HSE06 on r2SCAN geometries predicts that an O atom (bonded to 1 In, 1 Ga and 2 Zn; 3.32 Å from the defect) at interstitial H (charge +1; as a hydroxyl; nearest metals Zn at 2.2 Å, Zn at 2.4 Å, Ga at 2.4 Å, Zn at 2.5 Å and Zn at 2.5 Å) in a-In–Ga–Zn–O with cation ratio In:Ga:Zn = 1:3:2 (remark: such values missed their lab check; a learned potential made the glass) has a C_Q (e²qQ/h) of ¹⁷O of -3.37 MHz.
r2SCAN+rVV10 on r2SCAN geometries gives one impact of a neutral 15 eV Ar atom on Si(100)-(2×1), with one Cl on each dimer atom (incident along the normal, aimed at a point 0.1 Å from the highest atom, which is Cl, on a line that passes 0.10 Å from Cl 1.9 Å above the top and 0.67 Å from Si at the top, slab at 0 K, at the moment of the greatest force on the projectile) (remark: not checked against measurements; one trajectory, not a mean) a P.E. w.r.t. the resting slab and a non-interacting projectile of 8.33 eV.
HSE06 + Boltzmann transport with a constant mean free path predicts that Hf4CuP in P4/mcc (r2SCAN structure) (remark: the same calculation in r2SCAN missed its lab check) has an ordinary low-field Hall coefficient R$_{H}$ for B ∥ a at 295 K (negative for electrons) of 2.72 ×10⁻¹⁰ m³/C, a low-field ordinary Hall coefficient R$_{H}$ at 295 K for B ∥ c of 0.502 ×10⁻¹⁰ m³/C and an ordinary R$_{H}$ at 295 K (low-field limit, directional average, negative if electron-like) of 1.98 ×10⁻¹⁰ m³/C.
RPBE//rev-vdW-DF2 predicts that the reaction 1/2 Al(CH3)3(g) + 1/2 [RhCl3]2(g) → Rh(s) + 1/2 AlCl3(g) + 3/2 CH3Cl(g) (remark: this method missed its lab check, putting depositions too far uphill) has an E$_{elec}$(products) − E$_{elec}$(reactants) of -2.69 eV, a Gibbs free energy of reaction at 200 °C and 1 bar partial pressure of each gas of -3.10 eV, a Gibbs free energy of reaction at 300 °C and 1 bar partial pressure of each gas of -3.18 eV and a Gibbs free energy of reaction at 400 °C and 1 bar partial pressure of each gas of -3.26 eV.
scalar-relativistic LDA predicts that an isolated pair of neutral Ti and Cd atoms (lowest electronic state found, spin-unrestricted) (remark: unlike r2SCAN's) has a twice the total spin projection (2S_z) at 0.6 Å of 2.
r2SCAN on r2SCAN+rVV10 geometries gives one Kr atom in amorphous Si$_{44}$N$_{62}$H$_{26}$ (a model of SiN:H at 20 at.% H concentration) (bottleneck site of one supercell, within a ring formed by 8 Si and 8 N atoms, centred 1.32 Å from the closest atom of the undistorted network, shortest contact Kr···H = 2.33 Å) (remark: not checked against measurements; the glass is a bond-switching model) an activation energy of permeability (peak of the lowest-barrier path across the glass, gas-phase reference) of 3.97 eV and a diffusion barrier (highest point on the lowest-barrier path through the glass, relative to the lowest-energy site) of 3.18 eV.
PBE0-D3(BJ)/SMD//B3LYP-D4 with no outer waters and a literature proton hydration energy gives the aqueous equilibrium [Ce(C2H3O2)(H2O)7]²⁺ ⇌ [Ce(C2H3O2)(OH)(H2O)5]⁺ + H2O + H⁺ (ligand, in any protonation state: acetate) (remark: the same calculation in ωB97M-V/SMD missed its lab check; the method's mean absolute error on like measurements is 4.1 log units) an acidity constant pK_a at 25 °C of 9.5.
r²SCAN gives vacancy-assisted tungsten migration in Ta (elemental tantalum) in #229 (substituting for Ta, as a complex with a vacant Ta site) a net atomic charge of W from Bader analysis, lowest-energy state of -1.03 e, a μ(W) in the lowest-energy state of 0.0 μ_B, a ΔV$_{rel}$ (ground state) of -10.0 Å³ and a shortest W-Ta distance in the lowest-energy state of 2.79 Å.